{"compound": "gas-phase silylation Pt(MeCp)(CH3)3 + SiH4 → Pt(SiH3)(CH3)3 + MeCpH", "system": "MeCpH: 1-methylcyclopentadiene", "method": "transition-state theory with Eckart tunneling on ωB97M-V//ωB97X-D3(BJ)", "remark": "not checked against measurements", "log₁₀ reaction probability per collision (100 °C, high-pressure limit)": -25.5, "log₁₀ reaction probability per collision (200 °C, high-pressure limit)": -21.1, "log₁₀ reaction probability per collision (300 °C, high-pressure limit)": -18.3, "log₁₀ reaction probability per collision (400 °C, high-pressure limit)": -16.2}
{"compound": "clean (110) facet of Mo", "system": "reaction MoCl5 → MoCl4* + Cl* at a full inhibitor layer of hexanethiol (bound by HexSH → C6H13* + S* + ½ H2; 2.6 per nm²), 10 Pa gas pressure, 1.54 nm² cell", "method": "transition-state theory on r2SCAN+rVV10", "remark": "not checked against measurements; an upper limit; the inhibitors move aside, over an unknown barrier; with estimated vibrations", "log10 of the reaction probability at 400 °C": 0.0}
{"compound": "gas-phase ligand exchange Ru(C2H5)Cp(CO)2 + SiH2Cl2 → RuCpCl(CO)2 + SiH2ClCH2CH3", "method": "transition-state theory with Eckart tunneling on ωB97M-V//ωB97X-D3(BJ)", "remark": "not checked against measurements; part of the path wasn't followed, so the barrier may be higher", "log₁₀ reaction probability per collision (100 °C, high-pressure limit)": -23.3, "log₁₀ reaction probability per collision (200 °C, high-pressure limit)": -19.6, "log₁₀ reaction probability per collision (300 °C, high-pressure limit)": -17.2, "log₁₀ reaction probability per collision (400 °C, high-pressure limit)": -15.5}
{"compound": "β-Si₃N₄(0001) with surface group densities of 6.0 nm⁻² (OH) and 6.0 nm⁻² (NH)", "system": "reaction O-H* + Hf(NEtMe)4 → O-Hf(NEtMe)3* + HNEtMe (Hf(NEtMe)4 = tetrakis(ethylmethylamido)hafnium), 10 Pa gas pressure, 1.50 nm² cell", "method": "transition-state theory on optB88-vdW//r2SCAN+rVV10", "remark": "r2SCAN+rVV10 missed its lab check on sticking probabilities; an upper limit; no saddle was found; the slab has a lower form", "log10 of the reaction probability at 250 °C": 0.0}
{"compound": "ligand redistribution TiF₄(g) + SiH₂Cl₂(g) → TiClF₃(g) + SiH₂ClF(g)", "method": "transition-state theory with Eckart tunneling on ωB97M-V//ωB97X-D3(BJ)", "remark": "not checked against measurements", "log₁₀ reaction probability per collision (100 °C, high-pressure limit)": -13.6, "log₁₀ reaction probability per collision (200 °C, high-pressure limit)": -11.8, "log₁₀ reaction probability per collision (300 °C, high-pressure limit)": -10.6, "log₁₀ reaction probability per collision (400 °C, high-pressure limit)": -9.7}
{"compound": "gas-phase reaction WCl5 + C6H5OH → W(OC6H5)Cl4 + HCl", "system": "second reactant: a molecular model of a phenolic hydroxyl; surface modeled: an oxidised carbon mask, or a resist", "method": "transition-state theory with Eckart tunneling on ωB97M-V//ωB97X-D3(BJ)", "remark": "not checked against measurements; strong spin-orbit coupling is left out", "log₁₀ reaction probability per collision (100 °C, high-pressure limit)": -6.4, "log₁₀ reaction probability per collision (200 °C, high-pressure limit)": -6.4, "log₁₀ reaction probability per collision (300 °C, high-pressure limit)": -6.3, "log₁₀ reaction probability per collision (400 °C, high-pressure limit)": -6.2}
{"compound": "ligand redistribution WOCl₄(g) + AlH₃(g) → WH(O)Cl₃(g) + AlH₂Cl(g)", "method": "transition-state theory with Eckart tunneling on ωB97M-V//ωB97X-D3(BJ) (ωB97X-V for some structures)", "remark": "not checked against measurements; in ωB97M-V at 300 °C it's limited by collisions, so only an upper bound; overstated, as the saddle lies below the reactants", "log₁₀ reaction probability per collision (100 °C, high-pressure limit)": 0.0, "log₁₀ reaction probability per collision (200 °C, high-pressure limit)": 0.0, "log₁₀ reaction probability per collision (300 °C, high-pressure limit)": 0.0, "log₁₀ reaction probability per collision (400 °C, high-pressure limit)": 0.0}
{"compound": "native copper oxide modeled as Cu₂O(100) with 5.6 bridging OH nm⁻²", "system": "reaction [C6H6N]* + MoCl5 → Cl* + [C6H6N]MoCl4 at a full inhibitor layer of aniline (bound by aniline + OH* → C6H6N* + H2O; 4.2 per nm²), 10 Pa gas pressure, 1.43 nm² cell", "method": "transition-state theory on HSE06-D3(BJ)//r2SCAN+rVV10", "remark": "not checked against measurements; a surface atom is drawn up, over an unknown barrier; from a constrained structure, not a true saddle; its electronic state is in doubt; with estimated vibrations", "log10 of the reaction probability at 400 °C": -15.1}
{"compound": "ligand redistribution InF₃(g) + Si₂H₆(g) → InHF₂(g) + SiH₃SiH₂F(g)", "method": "transition-state theory with Eckart tunneling on ωB97M-V//ωB97X-D3(BJ)", "remark": "not checked against measurements; overstated, as the saddle lies below the reactants", "log₁₀ reaction probability per collision (100 °C, high-pressure limit)": -3.0, "log₁₀ reaction probability per collision (200 °C, high-pressure limit)": -3.3, "log₁₀ reaction probability per collision (300 °C, high-pressure limit)": -3.6, "log₁₀ reaction probability per collision (400 °C, high-pressure limit)": -3.7}
{"compound": "ligand redistribution TiF₄(g) + Zn(C₂H₅)₂(g) → Ti(C₂H₅)F₃(g) + Zn(C₂H₅)F(g)", "method": "transition-state theory with Eckart tunneling on ωB97M-V//ωB97X-D3(BJ)", "remark": "not checked against measurements", "log₁₀ reaction probability per collision (100 °C, high-pressure limit)": -8.3, "log₁₀ reaction probability per collision (200 °C, high-pressure limit)": -7.7, "log₁₀ reaction probability per collision (300 °C, high-pressure limit)": -7.3, "log₁₀ reaction probability per collision (400 °C, high-pressure limit)": -7.1}
{"compound": "amorphous SiO2 with 4.1 OH per nm²", "system": "reaction [C4H12NSi]* + Mo(C6H6)2 → [C4H12NSi]Mo(C6H6)* + C6H6 at a full inhibitor layer of bis(dimethylamino)dimethylsilane (bound by SiMe2(NMe2)2 + H* → SiC4H12N* + C2H7N; 2.1 per nm²), 1.45 nm² cell, gas at 10 Pa", "method": "transition-state theory on rev-vdW-DF2//r2SCAN+rVV10", "remark": "not checked against measurements; a structure isn't fully relaxed; from a constrained structure, not a true saddle; one patch of a glass that a learned potential made; the slab has a lower form; with estimated vibrations", "log10 of the reaction probability at 250 °C": -19.8}
{"compound": "the gas-phase silylation YCl3 + Si2H6 → Y(SiH3)Cl2 + SiH3Cl", "method": "transition-state theory with Eckart tunneling on ωB97M-V//ωB97X-D3(BJ)", "remark": "not checked against measurements", "log₁₀ reaction probability per collision (100 °C, high-pressure limit)": -18.9, "log₁₀ reaction probability per collision (200 °C, high-pressure limit)": -15.9, "log₁₀ reaction probability per collision (300 °C, high-pressure limit)": -13.9, "log₁₀ reaction probability per collision (400 °C, high-pressure limit)": -12.6}
{"compound": "the gas-phase ligand exchange SiCl(CH3)3 + AlH3 → SiH(CH3)3 + AlH2Cl", "method": "transition-state theory with Eckart tunneling on ωB97M-V//ωB97X-D3(BJ)", "remark": "not checked against measurements", "log₁₀ reaction probability per collision (100 °C, high-pressure limit)": -6.3, "log₁₀ reaction probability per collision (200 °C, high-pressure limit)": -6.0, "log₁₀ reaction probability per collision (300 °C, high-pressure limit)": -5.7, "log₁₀ reaction probability per collision (400 °C, high-pressure limit)": -5.5}
{"compound": "bare Ru(0001)", "system": "reaction CoCp(CO)2 → Co(C5H5)(CO)* + CO* (CoCp(CO)2 = dicarbonyl(cyclopentadienyl)cobalt), 1.01 nm² cell, gas at 10 Pa", "method": "transition-state theory on r2SCAN+rVV10", "remark": "this method missed its lab check on sticking probabilities; an upper limit; no saddle was found", "log10 of the reaction probability at 250 °C": 0.0}
{"compound": "MoI₄ + SiH₃ → MoI₃ + SiH₃I (abstraction, gas phase)", "method": "transition-state theory with Eckart tunneling on ωB97M-V//ωB97X-D3(BJ)", "remark": "not checked against measurements; in ωB97M-V at 300 °C it's limited by collisions, so only an upper bound; overstated, as the saddle lies below the reactants", "log₁₀ reaction probability per collision (100 °C, high-pressure limit)": 0.0, "log₁₀ reaction probability per collision (200 °C, high-pressure limit)": 0.0, "log₁₀ reaction probability per collision (300 °C, high-pressure limit)": 0.0, "log₁₀ reaction probability per collision (400 °C, high-pressure limit)": 0.0}
{"compound": "the gas-phase reaction Hf(CH3)2Cp2 + HOSiH2OSiH2OH → Hf(OSiH2OSiH2OH)(CH3)2Cp + CpH", "system": "second reactant: a molecular model of a pair of neighbouring silanols; surface modeled: silica", "method": "transition-state theory with Eckart tunneling on ωB97M-V//ωB97X-D3(BJ)", "remark": "not checked against measurements; a proton relay through the neighboring OH wasn't searched, and can be far lower; another of the model's groups binds in the highest saddle, which may lie too low; part of the path wasn't followed, so the barrier may be higher", "log₁₀ reaction probability per collision (100 °C, high-pressure limit)": -14.0, "log₁₀ reaction probability per collision (200 °C, high-pressure limit)": -12.7, "log₁₀ reaction probability per collision (300 °C, high-pressure limit)": -11.9, "log₁₀ reaction probability per collision (400 °C, high-pressure limit)": -11.2}
{"compound": "gas-phase oxidative addition Ir(hfac)(CO)2 + H2 → IrH2(hfac)(CO)2", "system": "hfac: hexafluoroacetylacetonate", "method": "transition-state theory with Eckart tunneling on ωB97M-V//ωB97X-D3(BJ)", "remark": "this method missed its lab check on rates; may be far slower at low pressure", "log₁₀ reaction probability per collision (100 °C, high-pressure limit)": -15.1, "log₁₀ reaction probability per collision (200 °C, high-pressure limit)": -12.5, "log₁₀ reaction probability per collision (300 °C, high-pressure limit)": -10.9, "log₁₀ reaction probability per collision (400 °C, high-pressure limit)": -9.7}
{"compound": "gas-phase ligand exchange Si(CH3)3(N(CH3)2) + BH3 → SiH(CH3)3 + BH2N(CH3)2", "method": "transition-state theory with Eckart tunneling on ωB97M-V//ωB97X-D3(BJ)", "remark": "not checked against measurements; overstated, as the saddle lies below the reactants", "log₁₀ reaction probability per collision (100 °C, high-pressure limit)": -1.5, "log₁₀ reaction probability per collision (200 °C, high-pressure limit)": -2.4, "log₁₀ reaction probability per collision (300 °C, high-pressure limit)": -2.9, "log₁₀ reaction probability per collision (400 °C, high-pressure limit)": -3.3}
{"compound": "addition channel of the gas-phase MoO₂I₂ + CH₃OH reaction leading to MoO(CH₃O)(OH)I₂", "method": "transition-state theory with Eckart tunneling on ωB97M-V//ωB97X-D3(BJ)", "remark": "not checked against measurements; may be far slower at low pressure", "log₁₀ reaction probability per collision (100 °C, high-pressure limit)": -14.9, "log₁₀ reaction probability per collision (200 °C, high-pressure limit)": -13.0, "log₁₀ reaction probability per collision (300 °C, high-pressure limit)": -11.7, "log₁₀ reaction probability per collision (400 °C, high-pressure limit)": -10.8}
{"compound": "gas-phase reaction C6H5NH2 + Si(OH)3(Si(OH)3) → SiH(OH)3 + Si(OH)3(NHC6H5)", "system": "second reactant: a molecular model of an oxygen vacancy, which is an Si-Si bond; surface modeled: silica", "method": "transition-state theory with Eckart tunneling on ωB97M-V//ωB97X-D3(BJ)", "remark": "not checked against measurements; another path may be far faster", "log₁₀ reaction probability per collision (100 °C, high-pressure limit)": -21.3, "log₁₀ reaction probability per collision (200 °C, high-pressure limit)": -18.5, "log₁₀ reaction probability per collision (300 °C, high-pressure limit)": -16.6, "log₁₀ reaction probability per collision (400 °C, high-pressure limit)": -15.3}
{"compound": "amorphous HfO₂ surface with an OH density of 6.7 nm⁻²", "system": "reaction O-H* + HfCp2Cl2 → O-Hf(C5H5)2Cl* + HCl (HfCp2Cl2 = dichlorobis(cyclopentadienyl)hafnium) at a full inhibitor layer of butanethiol (bound by BuSH + OH* → C4H9S* + H2O; 3.3 per nm²), less one molecule per cell,, 10 Pa gas pressure, 1.19 nm² cell", "method": "transition-state theory on HSE06-D3(BJ)//r2SCAN+rVV10", "remark": "not checked against measurements; from a constrained structure, not a true saddle; one patch of a glass that a learned potential made; with estimated vibrations", "log10 of the reaction probability at 250 °C": -0.1}
{"compound": "ligand redistribution In(CH₃)₃(g) + SiH₂Cl₂(g) → In(CH₃)₂Cl(g) + SiH₂ClCH₃(g)", "method": "transition-state theory with Eckart tunneling on ωB97M-V//ωB97X-D3(BJ)", "remark": "not checked against measurements", "log₁₀ reaction probability per collision (100 °C, high-pressure limit)": -16.6, "log₁₀ reaction probability per collision (200 °C, high-pressure limit)": -14.4, "log₁₀ reaction probability per collision (300 °C, high-pressure limit)": -12.9, "log₁₀ reaction probability per collision (400 °C, high-pressure limit)": -11.9}
{"compound": "gas-phase reaction Hf(CH3)2Cp2 + C6H5OH → Hf(OC6H5)(CH3)2Cp + CpH", "system": "second reactant: a molecular model of a phenolic hydroxyl; surface modeled: an oxidised carbon mask, or a resist", "method": "transition-state theory with Eckart tunneling on ωB97M-V//ωB97X-D3(BJ)", "remark": "not checked against measurements; part of the path wasn't followed, so the barrier may be higher", "log₁₀ reaction probability per collision (100 °C, high-pressure limit)": -16.2, "log₁₀ reaction probability per collision (200 °C, high-pressure limit)": -14.3, "log₁₀ reaction probability per collision (300 °C, high-pressure limit)": -13.0, "log₁₀ reaction probability per collision (400 °C, high-pressure limit)": -12.1}
{"compound": "the gas-phase protolysis TaBr5 + HI → TaBr4I + HBr", "method": "transition-state theory with Eckart tunneling on ωB97M-V//ωB97X-D3(BJ)", "remark": "this method missed its lab check on rates", "log₁₀ reaction probability per collision (100 °C, high-pressure limit)": -8.0, "log₁₀ reaction probability per collision (200 °C, high-pressure limit)": -7.1, "log₁₀ reaction probability per collision (300 °C, high-pressure limit)": -6.6, "log₁₀ reaction probability per collision (400 °C, high-pressure limit)": -6.1}
{"compound": "the gas-phase reaction MoF6 + cyclo[CH2SiH2CH2SiH2] → Mo(CH2SiH2CH2SiH2F)F5", "system": "second reactant: a molecular model of a carbosilane ring of two Si; surface modeled: a low-k organosilicate", "method": "transition-state theory with Eckart tunneling on ωB97M-V//ωB97X-D3(BJ)", "remark": "not checked against measurements", "log₁₀ reaction probability per collision (100 °C, high-pressure limit)": -23.2, "log₁₀ reaction probability per collision (200 °C, high-pressure limit)": -19.5, "log₁₀ reaction probability per collision (300 °C, high-pressure limit)": -17.1, "log₁₀ reaction probability per collision (400 °C, high-pressure limit)": -15.3}
{"compound": "the gas-phase abstraction SiF4 + CH3 → SiF3 + CH3F", "method": "transition-state theory with Eckart tunneling on ωB97M-V//ωB97X-D3(BJ)", "log₁₀ reaction probability per collision (100 °C, high-pressure limit)": -40.9, "log₁₀ reaction probability per collision (200 °C, high-pressure limit)": -32.9, "log₁₀ reaction probability per collision (300 °C, high-pressure limit)": -27.7, "log₁₀ reaction probability per collision (400 °C, high-pressure limit)": -24.0}
{"compound": "gas-phase insertion reaction of GeH₂ with SiH₄ giving GeH₃SiH₃", "method": "transition-state theory with Eckart tunneling on ωB97M-V//ωB97X-D3(BJ)", "remark": "this method missed its lab check on rates; overstated, as the saddle lies below the reactants; may be far slower at low pressure", "log₁₀ reaction probability per collision (100 °C, high-pressure limit)": -2.2, "log₁₀ reaction probability per collision (200 °C, high-pressure limit)": -2.3, "log₁₀ reaction probability per collision (300 °C, high-pressure limit)": -2.4, "log₁₀ reaction probability per collision (400 °C, high-pressure limit)": -2.4}
{"compound": "ligand redistribution SiCl(CH₃)₃(g) + Zn(C₂H₅)₂(g) → Si(CH₂CH₃)(CH₃)₃(g) + Zn(C₂H₅)Cl(g)", "method": "transition-state theory with Eckart tunneling on ωB97M-V//ωB97X-D3(BJ)", "remark": "not checked against measurements", "log₁₀ reaction probability per collision (100 °C, high-pressure limit)": -24.5, "log₁₀ reaction probability per collision (200 °C, high-pressure limit)": -20.8, "log₁₀ reaction probability per collision (300 °C, high-pressure limit)": -18.3, "log₁₀ reaction probability per collision (400 °C, high-pressure limit)": -16.5}
{"compound": "hydroxylated monoclinic ZrO2(-111), with 4.5 bridging OH per nm²", "system": "reaction O-H* + Hf(NMe2)4 → O-Hf(NMe2)3* + HNMe2 (Hf(NMe2)4 = tetrakis(dimethylamido)hafnium) at a full inhibitor layer of aniline (bound by aniline + OH* → C6H6N* + H2O; 2.3 per nm²), less one molecule per cell,, 1.33 nm² cell, gas at 10 Pa", "method": "transition-state theory on rev-vdW-DF2//r2SCAN+rVV10", "remark": "not checked against measurements; other bonds change too; with estimated vibrations", "log10 of the reaction probability at 250 °C": 0.0}
{"compound": "addition channel of the gas-phase WO₂Cl₂ + HI reaction leading to WO(OH)Cl₂I", "method": "transition-state theory with Eckart tunneling on ωB97M-V//ωB97X-D3(BJ)", "remark": "not checked against measurements; part of the path wasn't followed, so the barrier may be higher; may be far slower at low pressure", "log₁₀ reaction probability per collision (100 °C, high-pressure limit)": -10.8, "log₁₀ reaction probability per collision (200 °C, high-pressure limit)": -9.5, "log₁₀ reaction probability per collision (300 °C, high-pressure limit)": -8.5, "log₁₀ reaction probability per collision (400 °C, high-pressure limit)": -7.9}
{"compound": "amorphous Ta2O5 with 4.7 OH per nm²", "system": "reaction O-H* + Hf(NMe2)4 → O-Hf(NMe2)3* + HNMe2 (Hf(NMe2)4 = tetrakis(dimethylamido)hafnium) at a full inhibitor layer of butanethiol (bound by BuSH + OH* → C4H9S* + H2O; 3.1 per nm²), less one molecule per cell,, 1.27 nm² cell, gas at 10 Pa", "method": "transition-state theory on rev-vdW-DF2//r2SCAN+rVV10", "remark": "not checked against measurements; an upper limit; one patch of a glass that a learned potential made; the slab has a lower form; with estimated vibrations", "log10 of the reaction probability at 250 °C": 0.0}
{"compound": "gas-phase oxidative addition of H₂ to RuH₂(PF₃)₃ to form RuH₄(PF₃)₃", "method": "transition-state theory with Eckart tunneling on ωB97M-V//ωB97X-D3(BJ)", "remark": "this method missed its lab check on rates; in ωB97M-V at 300 °C it's limited by collisions, so only an upper bound; overstated, as the saddle lies below the reactants; may be far slower at low pressure", "log₁₀ reaction probability per collision (100 °C, high-pressure limit)": 0.0, "log₁₀ reaction probability per collision (200 °C, high-pressure limit)": 0.0, "log₁₀ reaction probability per collision (300 °C, high-pressure limit)": 0.0, "log₁₀ reaction probability per collision (400 °C, high-pressure limit)": -0.1}